Calculated properties

HISS predicts that N on Si's site near the interface of pseudomorphic Si0.75Ge0.25 on Si(001) (interface 1, 3.1 Å into Si0.75Ge0.25, 4×Si coordination) (remark: one site in one model; the same calculation in HSE06 missed its lab check) has a (+1/0) charge transition level above the VBM of Si0.75Ge0.25 of 0.12 eV and a (0/-1) charge transition level above the VBM of Si0.75Ge0.25 of 0.89 eV.
PBEsol on rescaled r2SCAN geometries gives F migration by the interstitial mechanism in MoSi2 in I4/mmm (remark: not checked against measurements) a classical (001) in-plane migration barrier (no ZPE) of 0.37 eV and a migration energy Em within the (001) plane including r2SCAN ZPE of 0.35 eV.
r2SCAN + one-dimensional multiphonon theory with HSE06 coupling gives the Zn_Ga–V_As pair in gallium(III) arsenide (total magnetic moment 1 μB for q = -1 and 0 μB for q = -2) (remark: one charge is never the lowest (negative U); one vibration describes it poorly; such values missed their lab check badly, and real capture can be far faster) a direct NMP electron capture cross section, 300 K, charge state -1 of 2.5e-17 cm².
RPBE//rev-vdW-DF2 gives the conversion of adsorbed AlH(CH3)2 and adsorbed NiCl2 into adsorbed AlH(CH3)2Cl and adsorbed NiCl on Al-terminated NiAl(100) (remark: this method puts whole depositions too far uphill; a bond is so stretched that an adsorbate may be little more than its pieces) a surface reaction energy ΔE, each adsorbate in its own cell of 0.04 eV.
HSE06 gives the F_O–Fe_Ga pair in monoclinic gallia (charge +1, spin 5/2, on the O site with 3 Ga at a mean 1.91 Å and the Ga site with 6 O at a mean 2.00 Å, about C1 symmetry, nucleus: Fe with 5 O at 1.93 to 2.10 Å and 1 F at 2.19 Å, part of the defect and with the most spin) a Voronoi spin population of the atom of 4.308 electrons, an atomic s spin population ρs (PAW sphere) of 0.014 electrons, a p-orbital spin population in the atom's PAW sphere of 0.024 electrons and a Nd↑ − Nd↓ in the atom's PAW sphere of 4.230 electrons.
PBEsol ΔSCF on r2SCAN+rVV10 geometries gives a surface Ge atom (bonded to 3 Ge, and to Zr of the adsorbate; 0.3 Å below the adsorbate-free surface's top heavy atom) beside intact adsorbed ZrCl4 on pristine p(2×2)-reconstructed Ge(100) with buckled dimers (adsorbed at a surface density of 0.78 × 10¹⁴ per cm²) (remark: its lab check passed, but had no case like this; a 3p hole stands in for the 3d one) a binding energy Eb of the germanium 3d5/2 level with respect to the vacuum level of the surface without adsorbates (calibrated to one measured line) of 33.54 eV and a Ge 3d5/2 binding energy shift relative to the substrate peak of -0.29 eV.
transition-state theory on HSE06-D3(BJ)//r2SCAN+rVV10 with a CCSD(T) cluster correction predicts that the reaction O-H* + SiH3Cl → O-SiH3* + HCl (first ligand exchange) on OH-covered a-SiO2 with 4.1 OH sites per nm² (periodic cell with a 1.45 nm² cross section) (remark: r2SCAN+rVV10 missed its lab check on barriers; one patch of a glass that a learned potential made) has a log10 of the reaction rate per free site (s⁻¹) from the gas phase at 1 Torr and 100 °C of -7.6, a log10 of the reaction rate per free site (s⁻¹) from the gas phase at 1 Torr and 200 °C of -5.8, a log10 of the reaction rate per free site (s⁻¹) from the gas phase at 1 Torr and 300 °C of -4.6, a log10 of the reaction rate per free site (s⁻¹) from the gas phase at 1 Torr and 400 °C of -3.7, a log_10 k(100 °C) for barrier crossing by the adsorbed reactant (k in s⁻¹) of -4.9 and a log_10 k(200 °C) for barrier crossing by the adsorbed reactant (k in s⁻¹) of -1.5.
r²SCAN predicts that interstitial F in bixbyite In2O3 in Ia-3 (net spin 1 μB at charge 0 and 0 μB at charge -1) has an offset ΔQ of the potential energy curve minima for charge states 0 and -1 of 5.57 amu^½ Å and a largest shift in atomic position between the relaxed 0 and -1 charge states of 0.68 Å.
DD-PBE0 on HSE06 geometries gives the Ba_Hf–H_i pair in m-hafnium dioxide (charge 0, spin 1/2, about C1 symmetry, nucleus: Ba with 8 O at 2.39 to 3.22 Å and 1 H at 2.95 Å, part of the defect, 4.43 Å from the atom with the most spin) (remark: this charge is never the stable one) a quadrupole coupling constant eQV_zz/h of ¹³⁷Ba of -126 MHz and a Voronoi spin population of the atom of 0.023 electrons.
RPBE on r2SCAN geometries predicts that substitutional Ga on the Ti site in amorphous Ti38B25N37 (average over sites) (remark: not checked against measurements; a learned potential made the glass; some hops end in hardly any well; sites were chosen for an easy hop of the host's atom) has an Em into a neighbouring V_Ti of 0.51 eV and a vacancy-mechanism activation energy referenced to Ti self-diffusion, ΔEm − Eb with Eb positive for attraction of -0.74 eV.
r²SCAN gives a hydroxyl's O at interstitial H (charge +1) in In-Ga-Zn oxide (amorphous, 2:1:3 metal atomic ratio) (remark: such values missed their lab check; a learned potential made the glass; some sites include a lasting rearrangement of the glass) a mean magnitude of the ¹⁷O quadrupolar coupling constant C_Q over 29 sites of 5.12 MHz, a smallest magnitude of C_Q = e²qQ/h for ¹⁷O among 29 sites of 2.87 MHz, a greatest magnitude of C_Q = e²qQ/h for ¹⁷O among 29 sites of 6.83 MHz, a 1σ spread in the magnitude of C_Q(¹⁷O) across 29 sites of 0.98 MHz, a mean absolute ¹⁷O NQCC (C_Q) for the 8 sites with a first coordination shell of 2 In and 1 Zn of 5.08 MHz and an average of abs(C_Q) for oxygen-17 over the 3 sites where it is bound to 3 In of 5.51 MHz.
PBEsol on r2SCAN+rVV10 geometries predicts that an unsupported 5-cation-layer (111) slab cleaved from ferroelectric o-ZrO2 (Pca21) (polar axis [001], H2O-covered surfaces (4 H2O/46 Å² each)) (remark: not checked against measurements; some molecules are loosely bound and turn easily; sensitive to the arrangement of H) has a difference in vacuum energy level, positively poled face minus negatively poled face of -1.07 eV.